Formula  Symmetry  Case  Method  Remark  Result
(110) VTiSi4 surface  F222, orthorhombic  4.0 Å thin film  DFT-r2SCAN  -  calculated VBM–CBM gap 0.00 eV
(11-20) KTbS2 surface  R-3m, rhombohedral  8.0 Å thin film  DFT-PBEsol  -  mean nearest-neighbor separation 2.741 Å; distance between the top and bottom atomic planes of the slab 6.267 Å; minimum distance between any two atoms 2.578 Å
Ge2SbSe3  P-1  neutral Sb interstitial, 36-atom cell, from the pure elements  r2SCAN+rVV10  -  formation energy 1.18 eV
NiCu  C2/m  (001) surface, 7.7 Å film  DFT-PBEsol  -  work function 4.47 eV
TaNb2WS8  Imm2  neutral Nb vacancy, 24-atom cell, from the pure elements  PET-OMAD-S (machine-learned potential)  doubtful: it includes the strain energy of another functional's geometry  formation energy 6.01 eV
(100) La2PdO2 surface  I4/mmm, tetragonal  7.9 Å thin film  DFT-PBEsol  -  CBM depth below vacuum 2.48 eV
Sr2MgCu3As4  P-4m2, tetragonal  neutral Cu vacancy (V_Cu) (5-fold site), 40 atoms/cell  DFT-r2SCAN  -  average outward movement of the atoms coordinating the defect site -0.021 Å; largest atomic shift in the host crystal 0.073 Å
ZrTa2AlC2  P63/mmc, hexagonal  neutral C vacancy (V_C), 48 atoms/cell  DFT-r2SCAN  doubtful: the average over energy may be far from the value at the Fermi level itself, and can even change the other way  density of electronic states g(E) within roughly 0.4 eV on either side of the Fermi level 0.275 states/eV per atom
(010) TaRu surface  Cmmm, orthorhombic  10.1 Å thin film  DFT-r2SCAN  -  work function 4.05 eV
(10-10) GaBiTe2 surface  R-3m, rhombohedral  7.6 Å thin film  DFT-PBEsol  -  CBM depth below vacuum 4.15 eV
Pt3Au2  R-3m  (0001) surface, 11.6 Å film  DFT-r2SCAN  -  surface energy γ 1.49 J/m2
(010) TiIn2 surface  Cmmm, orthorhombic  13.1 Å thin film  DFT-PBEsol  -  calculated VBM–CBM gap 0.00 eV
TiCoGe  -  (10-10) slab, ≈10-Å-thick layer with the outermost Co substituted by Ni, indices in the ordered crystal's lattice basis  DFT-HSE06  -  work function 4.96 eV
(110) MgMnRhPt surface  F-43m, cubic  4.3 Å thin film  DFT-HSE06  -  total magnetic moment per atom 1.27 μ_B/atom
(11-20) LuTeH surface  P-6m2, hexagonal  5.8 Å thin film  DFT-HSE06  -  CBM depth below vacuum 3.23 eV
NiAs-type AuSn  -  Si replacing Sn (Si_Sn), with 4.17% silicon  optB88-vdW  doubtful  density of electronic states g(E) within roughly 0.4 eV on either side of the Fermi level 0.441 states/eV per atom